DFT results

DFT (PBEsol) predicts that AgInSn2 (P4/mmm) has a density of states within about 0.4 eV of the Fermi level of 0.393 states/eV per atom.